DFT results

1. MnFeNi₆ in #225: r²SCAN magnetic moment per atom 1.37 μ_B/atom
2. K₂NiAs₂O₇ in #18: PBE+U magnetic moment per atom 0.17 μ_B/atom